DFT results

Task: estimate the LAK on r2SCAN geometries result for an O atom (bonded to 1 In and 2 Ga; 3.11 Å from the defect) at interstitial H (charge -1; as H on metal; nearest metals In at 1.8 Å, In at 1.9 Å, Ga at 2.7 Å, Ga at 3.2 Å and In at 3.4 Å) in In-Ga-Zn oxide (amorphous, 2:2:1 metal atomic ratio) (remark: such values missed their lab check; a learned potential made the glass; usually not the lowest form at this charge).
Answer: quadrupole coupling C_Q of ¹⁷O 5.52 MHz

Task: estimate the HSE06 on r2SCAN geometries result for an O atom (bonded to 1 In, 1 Ga and 1 Zn at 1.82 to 2.10 Å) in underdense amorphous InGaZnO$_{4}$ of density 5.53 g/cm³ (defect-free, quenched sample 2) (remark: such values missed their lab check; a learned potential made the glass; the sign means little, as η is near 1).
Answer: quadrupole coupling C_Q of ¹⁷O 5.06 MHz

Q: What does HSE06 on r2SCAN geometries give for an O atom (bonded to 2 In and 1 Ga; 2.62 Å from the defect) at interstitial H (charge -1; as H on metal; nearest metals In at 1.8 Å, In at 2.2 Å, Ga at 2.6 Å, In at 2.8 Å and In at 3.4 Å) in amorphous In-Ga-Zn oxide (In:Ga:Zn = 3:1:1) (remark: such values missed their lab check; a learned potential made the glass; usually not the lowest form at this charge; includes a lasting rearrangement of the glass)?
A: The quadrupole coupling C_Q of ¹⁷O is 5.76 MHz.

Task: estimate the HSE06 on r2SCAN geometries result for an O atom (bonded to 1 In and 3 Zn; 3.10 Å from the defect) at an O vacancy holding one H (charge +1; as H on metal; the missing O was bonded to 2 In and 2 Zn; nearest metals Zn at 2.2 Å, In at 2.2 Å, Zn at 2.6 Å, Zn at 2.6 Å and In at 2.7 Å) in In-Ga-Zn oxide (amorphous, 5:1:6 metal atomic ratio) (remark: such values missed their lab check; a learned potential made the glass).
Answer: quadrupole coupling C_Q of ¹⁷O -2.80 MHz

Task: estimate the LAK on r2SCAN geometries result for an O atom (bonded to 2 In and 1 Ga; 1.89 Å from the defect) at an O vacancy (charge +2; the missing O was bonded to 1 In, 1 Ga and 2 Zn; nearest metals Zn at 1.9 Å, Ga at 2.0 Å, In at 2.0 Å, Zn at 2.7 Å and Zn at 3.7 Å) in In-Ga-Zn oxide (amorphous, 2:1:1 metal atomic ratio) (remark: such values missed their lab check; a learned potential made the glass; includes a lasting rearrangement of the glass).
Answer: quadrupole coupling C_Q of ¹⁷O 5.53 MHz

Task: estimate the HSE06 on r2SCAN geometries result for an O atom (bonded to 3 In and 1 Zn; 2.85 Å from the defect) at an O vacancy (charge 0; the missing O was bonded to 3 In; nearest metals In at 1.4 Å, In at 2.1 Å, In at 2.4 Å, In at 3.3 Å and In at 3.3 Å) in amorphous oxide of In and Zn in the atomic ratio 2:1 (remark: such values missed their lab check; a learned potential made the glass).
Answer: quadrupole coupling C_Q of ¹⁷O 2.39 MHz

Task: estimate the HSE06 on r2SCAN geometries result for an O atom (bonded to 1 Ga and 2 Zn at 1.80 to 1.94 Å) (the higher in coupling of 2 such) in amorphous In-Ga-Zn oxide (In:Ga:Zn = 1:3:2) (defect-free, quenched sample 4) (remark: such values missed their lab check; a learned potential made the glass).
Answer: quadrupole coupling C_Q of ¹⁷O 5.66 MHz

Task: estimate the LAK on r2SCAN geometries result for an O atom (bonded to 2 Ga and 1 Zn; 3.79 Å from the defect) at interstitial H (charge +1; as a hydroxyl; nearest metals Zn at 2.3 Å, Ga at 2.4 Å, Zn at 2.6 Å, Zn at 2.8 Å and Ga at 3.1 Å) in amorphous Ga-Zn oxide (Ga:Zn = 2:1) (remark: such values missed their lab check; a learned potential made the glass).
Answer: quadrupole coupling C_Q of ¹⁷O 3.79 MHz

Q: What does LAK on r2SCAN geometries give for an O atom (bonded to 4 Zn; 3.40 Å from the defect) at an O vacancy (charge +2; the missing O was bonded to 2 In and 2 Zn; nearest metals Zn at 2.1 Å, In at 2.4 Å, In at 2.5 Å, Zn at 2.5 Å and In at 3.2 Å) in In-Ga-Zn oxide (amorphous, 3:1:2 metal atomic ratio) (remark: such values missed their lab check; a learned potential made the glass)?
A: The quadrupole coupling C_Q of ¹⁷O is -2.30 MHz.

Task: estimate the LAK on r2SCAN geometries result for an O atom (bonded to 2 Ga and 1 Zn; 2.71 Å from the defect) at interstitial H (charge +1; as a hydroxyl; nearest metals Zn at 2.3 Å, Zn at 2.4 Å, Zn at 2.5 Å, Zn at 2.8 Å and Zn at 3.2 Å) in amorphous oxide of Ga and Zn in the atomic ratio 1:1 (remark: such values missed their lab check; a learned potential made the glass).
Answer: quadrupole coupling C_Q of ¹⁷O 5.02 MHz

Q: What does LAK on r2SCAN geometries give for an O atom (bonded to 2 In and 1 Ga; 3.67 Å from the defect) at an O vacancy holding one H (charge -1; as H on metal; the missing O was bonded to 1 Ga and 2 Zn; nearest metals Zn at 2.0 Å, Zn at 2.0 Å, Ga at 2.1 Å, In at 2.6 Å and Ga at 3.3 Å) in amorphous In-Ga-Zn oxide (In:Ga:Zn = 5:1:3) (remark: such values missed their lab check; a learned potential made the glass; metals trap two of the electrons, and in HSE06 such forms are almost never as stable as charge +1)?
A: The quadrupole coupling C_Q of ¹⁷O is 4.30 MHz.

Q: What does r2SCAN give for an O atom (bonded to 1 In and 2 Ga at 1.85 to 2.14 Å) in amorphous oxide of In and Ga in the atomic ratio 1:1 (defect-free, quenched sample 3) (remark: such values missed their lab check; a learned potential made the glass)?
A: The quadrupole coupling C_Q of ¹⁷O is 5.71 MHz and the field-gradient asymmetry η is 0.38.

Q: What does LAK on r2SCAN geometries give for an O atom (bonded to 1 In and 3 Zn; 3.28 Å from the defect) at an O vacancy holding two H (charge 0; as two H on metals; the missing O was bonded to 4 In; nearest metals In at 2.3 Å, In at 2.6 Å, In at 2.6 Å, In at 2.8 Å and Zn at 3.0 Å) in amorphous oxide of In and Zn in the atomic ratio 1:2 (remark: such values missed their lab check; a learned potential made the glass)?
A: The quadrupole coupling C_Q of ¹⁷O is -2.26 MHz.

Q: What does HSE06 on r2SCAN geometries give for an O atom (bonded to 3 Ga; 3.62 Å from the defect) at an O vacancy holding one H (charge -1; as H on metal; the missing O was bonded to 3 Ga; nearest metals Ga at 1.9 Å, Ga at 2.0 Å, Ga at 2.6 Å, Ga at 3.2 Å and Ga at 3.4 Å) in amorphous oxide of In and Ga in the atomic ratio 1:5 (remark: such values missed their lab check; a learned potential made the glass; metals trap two of the electrons, and in HSE06 such forms are almost never as stable as charge +1)?
A: The quadrupole coupling C_Q of ¹⁷O is 6.47 MHz.

Task: estimate the r2SCAN with semicore states result for an O atom (bonded to 3 Ga at 1.80 to 1.97 Å) in amorphous Ga-Zn oxide (Ga:Zn = 5:1) (defect-free, quenched sample 1) (remark: such values missed their lab check; a learned potential made the glass).
Answer: quadrupole coupling C_Q of ¹⁷O 3.24 MHz

Task: estimate the r2SCAN with semicore states result for an O atom (bonded to 4 In at 2.11 to 2.34 Å) in amorphous oxide of In and Ga in the atomic ratio 3:1 (defect-free, quenched sample 4) (remark: such values missed their lab check; a learned potential made the glass).
Answer: quadrupole coupling C_Q of ¹⁷O 3.02 MHz

Task: estimate the LAK on r2SCAN geometries result for an O atom (bonded to 4 Zn; 3.03 Å from the defect) at an O vacancy holding one H (charge -1; as H on metal; the missing O was bonded to 1 Ga and 2 Zn; nearest metals Ga at 1.9 Å, Zn at 2.0 Å, Zn at 2.5 Å, Zn at 3.5 Å and Zn at 3.6 Å) in In-Ga-Zn oxide (amorphous, 1:1:4 metal atomic ratio) (remark: such values missed their lab check; a learned potential made the glass; metals trap two of the electrons, and in HSE06 such forms are almost never as stable as charge +1; includes a lasting rearrangement of the glass).
Answer: quadrupole coupling C_Q of ¹⁷O 1.14 MHz

Q: What does r2SCAN with semicore states give for an O atom (bonded to 1 Ga and 2 Zn at 1.80 to 1.95 Å) in In-Ga-Zn oxide (amorphous, 1:1:2 metal atomic ratio) (defect-free, quenched sample 4) (remark: such values missed their lab check; a learned potential made the glass)?
A: The quadrupole coupling C_Q of ¹⁷O is 5.00 MHz.

Task: estimate the LAK on r2SCAN geometries result for an O atom (bonded to 2 Ga and 1 Zn; to 3 Ga without the defect; 3.90 Å from the defect) at an O vacancy holding one H (charge -1; as H on metal; the missing O was bonded to 3 Ga; nearest metals Ga at 1.4 Å, Zn at 2.0 Å, Ga at 2.3 Å, Zn at 3.0 Å and Ga at 3.2 Å) in amorphous In-Ga-Zn oxide (In:Ga:Zn = 1:2:1) (remark: such values missed their lab check; a learned potential made the glass; metals trap two of the electrons, and in HSE06 such forms are almost never as stable as charge +1).
Answer: quadrupole coupling C_Q of ¹⁷O 4.16 MHz

Q: What does r2SCAN give for an O atom (bonded to 4 In; 2.31 Å from the defect) at interstitial H (charge +1; as a hydroxyl; nearest metals In at 2.5 Å, In at 2.6 Å, In at 2.8 Å, Ga at 3.1 Å and In at 3.1 Å) in In-Ga-Zn oxide (amorphous, 4:1:1 metal atomic ratio) (remark: such values missed their lab check; a learned potential made the glass)?
A: The quadrupole coupling C_Q of ¹⁷O is 1.57 MHz and the field-gradient asymmetry η is 0.57.

Q: What does LAK on r2SCAN geometries give for an O atom (bonded to 3 Ga; 3.14 Å from the defect) at an O vacancy holding one H (charge -1; as H on metal; the missing O was bonded to 3 Ga; nearest metals Ga at 1.7 Å, Ga at 1.9 Å, Ga at 2.3 Å, Ga at 3.4 Å and Ga at 3.6 Å) in amorphous Ga2O3 (remark: such values missed their lab check; a learned potential made the glass; metals trap two of the electrons, and in HSE06 such forms are almost never as stable as charge +1)?
A: The quadrupole coupling C_Q of ¹⁷O is 5.38 MHz.

Task: estimate the r2SCAN result for an O atom (bonded to 2 Ga and 2 Zn; 2.80 Å from the defect) at interstitial H (charge +1; as a hydroxyl; nearest metals Zn at 2.3 Å, Ga at 2.4 Å, Ga at 2.8 Å, Zn at 3.0 Å and Zn at 3.1 Å) in amorphous oxide of Ga and Zn in the atomic ratio 1:2 (remark: such values missed their lab check; a learned potential made the glass; includes a lasting rearrangement of the glass).
Answer: quadrupole coupling C_Q of ¹⁷O -2.64 MHz and field-gradient asymmetry η 0.73

Q: What does r2SCAN give for an O atom (bonded to 2 In, 1 Ga and 1 Zn; 3.49 Å from the defect) at interstitial H (charge -1; as H on metal; nearest metals In at 1.9 Å, In at 2.0 Å, Ga at 2.8 Å, Ga at 3.0 Å and In at 3.5 Å) in In-Ga-Zn oxide (amorphous, 3:2:1 metal atomic ratio) (remark: such values missed their lab check; a learned potential made the glass; the structure isn't a minimum in HSE06; usually not the lowest form at this charge)?
A: The quadrupole coupling C_Q of ¹⁷O is 3.64 MHz and the field-gradient asymmetry η is 0.11.

Q: What does LAK on r2SCAN geometries give for an O atom (bonded to 1 Ga and 2 Zn at 1.84 to 1.96 Å) in amorphous oxide of Ga and Zn in the atomic ratio 1:5 (defect-free, quenched sample 1) (remark: such values missed their lab check; a learned potential made the glass; the sign means little, as η is near 1)?
A: The quadrupole coupling C_Q of ¹⁷O is -3.78 MHz.

Q: What does LAK on r2SCAN geometries give for an O atom (neighbours Ga at 1.87 Å (which has 4 O), Ga at 1.96 Å (4 O), In at 2.18 Å (5 O); 2.03 Å from the defect) at an O vacancy holding one H (charge +1; as H on metal; the missing O was bonded to 1 In, 2 Ga and 1 Zn; nearest metals Ga at 2.0 Å, Ga at 2.2 Å, Zn at 2.2 Å, In at 2.6 Å and Ga at 2.9 Å) in amorphous In-Ga-Zn oxide (In:Ga:Zn = 2:3:1) (remark: such values missed their lab check; a learned potential made the glass; includes a lasting rearrangement of the glass)?
A: The quadrupole coupling C_Q of ¹⁷O is 5.61 MHz and the field-gradient asymmetry η is 0.26.

Task: estimate the r2SCAN result for an O atom (bonded to 2 In and 1 Ga; 3.22 Å from the defect) at interstitial H (charge -1; as a hydroxyl; nearest metals Ga at 2.4 Å, Zn at 2.6 Å, Zn at 2.8 Å, In at 2.9 Å and Ga at 3.0 Å) in In-Ga-Zn oxide (amorphous, 4:2:3 metal atomic ratio) (remark: such values missed their lab check; a learned potential made the glass; metals trap two of the electrons, and in HSE06 such forms are almost never as stable as charge +1).
Answer: quadrupole coupling C_Q of ¹⁷O 4.58 MHz and field-gradient asymmetry η 0.27

Q: What does r2SCAN give for an O atom (bonded to 2 In and 1 Zn; 3.65 Å from the defect) at interstitial H (charge -1; as a hydroxyl; nearest metals In at 2.6 Å, Zn at 2.6 Å, In at 2.6 Å, Zn at 2.7 Å and In at 2.9 Å) in amorphous In-Zn oxide (In:Zn = 1:1) (remark: such values missed their lab check; a learned potential made the glass; it may ionize in a larger cell; metals trap two of the electrons, and in HSE06 such forms are almost never as stable as charge +1; the sign means little, as η is near 1)?
A: The quadrupole coupling C_Q of ¹⁷O is -5.96 MHz and the field-gradient asymmetry η is 0.95.

Q: What does r2SCAN give for an O atom (bonded to 3 In and 1 Zn; 2.74 Å from the defect) at interstitial H (charge +1; as a hydroxyl; nearest metals In at 2.6 Å, In at 2.6 Å, Ga at 2.7 Å, In at 3.1 Å and Zn at 3.2 Å) in In-Ga-Zn oxide (amorphous, 10:1:1 metal atomic ratio) (remark: such values missed their lab check; a learned potential made the glass)?
A: The quadrupole coupling C_Q of ¹⁷O is -2.09 MHz and the field-gradient asymmetry η is 0.80.

Q: What does r2SCAN give for an O atom (bonded to 3 In and 1 Zn; 3.42 Å from the defect) at an O vacancy holding one H (charge +1; as H on metal; the missing O was bonded to 2 In and 2 Zn; nearest metals Zn at 1.8 Å, In at 2.2 Å, In at 2.4 Å, Zn at 2.6 Å and Zn at 3.0 Å) in amorphous In-Zn oxide (In:Zn = 1:3) (remark: such values missed their lab check; a learned potential made the glass)?
A: The quadrupole coupling C_Q of ¹⁷O is 1.84 MHz and the field-gradient asymmetry η is 0.54.

Task: estimate the r2SCAN result for an O atom (bonded to 1 In and 2 Ga; 3.16 Å from the defect) at an O vacancy holding one H (charge +1; as H on metal; the missing O was bonded to 3 Ga; nearest metals Ga at 1.8 Å, Ga at 2.0 Å, Ga at 2.2 Å, Ga at 3.1 Å and Zn at 3.1 Å) in In-Ga-Zn oxide (amorphous, 1:4:1 metal atomic ratio) (remark: such values missed their lab check; a learned potential made the glass).
Answer: quadrupole coupling C_Q of ¹⁷O 5.84 MHz and field-gradient asymmetry η 0.47